Calculated properties

Calculations on the Tl₂SeBr₆ (101) surface (I4/m) (film thickness 11.8 Å) with LDA (remark: doubtful: it includes the strain energy of another functional's geometry) yield a surface energy of 0.10 J/m2.
Calculations on the Cu₂Sn₃ (0001) surface (R3̄c) (film thickness 5.2 Å) with HSE06 (remark: doubtful: it includes the strain energy of another functional's geometry) yield a surface energy of 0.66 J/m2.
Calculations on the Mo₃CrC₄ (100) surface (Imm2) (film thickness 7.1 Å) with MACE-MPA-0 (machine-learned potential) yield a surface energy of 2.95 J/m2.
Calculations on the BaAu₂SiSe₄ (001) surface (I222) (film thickness 8.2 Å) with PET-OMAD-S (machine-learned potential) yield a surface energy of 0.23 J/m2.
Calculations on the CaMgGa₃ (100) surface (I4̄m2) (film thickness 4.2 Å) with r2SCAN yield a surface energy of 0.87 J/m2.
Calculations on the HfTi₂N₂ (010) surface (Immm) (film thickness 4.1 Å) with r2SCAN yield a surface energy of 2.01 J/m2.
With PET-OMat-S (machine-learned potential), we obtain for the Co₂AlGe₂ (0001) surface (P3̄m1) (film thickness 9.4 Å) a surface energy of 0.95 J/m2.
Calculations on the Sc₄Rh₅In (110) surface (P4/mmm) (film thickness 4.5 Å) with PET-OMAD-S+D3(BJ) (machine-learned potential) yield a surface energy of 2.18 J/m2.
Calculations on the Zr₆MoRh (100) surface (I4/mmm) (film thickness 4.6 Å) with HSE06 (remark: doubtful: it includes the strain energy of another functional's geometry) yield a surface energy of 1.58 J/m2.
With HSE06, we obtain for the Au₃Ag₈ (100) surface (C2/m) (film thickness 13.1 Å) (remark: doubtful: it includes the strain energy of another functional's geometry) a surface energy of 0.95 J/m2.
With HSE06, we obtain for the Mg₅In₂Ga (100) surface (I4/mmm) (film thickness 11.1 Å) (remark: doubtful: it includes the strain energy of another functional's geometry) a surface energy of 0.67 J/m2.
Calculations on the ScInCrF₆ (100) surface (C2) (film thickness 8.7 Å) with PBEsol+U (remark: doubtful: it includes the strain energy of another functional's geometry) yield a surface energy of 0.47 J/m2.
With PBEsol, we obtain for the RhAsS (010) surface (Pca2₁) (film thickness 11.5 Å) a surface energy of 1.61 J/m2.
With r2SCAN, we obtain for the (101) surface of CoPt (P4/nmm) (10.0 Å film) a surface energy of 2.01 J/m2.
Calculations on the LuZn₂ (110) surface (Imma) (film thickness 9.1 Å) with r2SCAN yield a surface energy of 1.58 J/m2.
Calculations on the (010) surface of BaAu4As2 (C2/m) (13.2 Å film) with r2SCAN yield a surface energy of 0.68 J/m2.